Computed values

tetragonal Sc-Hf-Tl-In compound Sc₄Hf₂TlIn in P4/mmm, +1.5% biaxial strain in the (001) plane, other dimensions held
functional: DFT-PBEsol
calculated band gap: 0.00 eV

B7NP6 in I-4m2, +3% biaxial strain in the (001) plane
functional: GFN1-xTB (tight binding)
calculated band gap: 1.87 eV

trigonal InAl₂N₂Sb in P3m1
functional: MS1
calculated band gap: 0.00 eV

orthorhombic Lu₂SSe₂ in Imm2
functional: DFT-PBEsol
remark: doubtful: it relaxed to a cell whose proportions differ from the given one's by over 8%
calculated band gap: 1.19 eV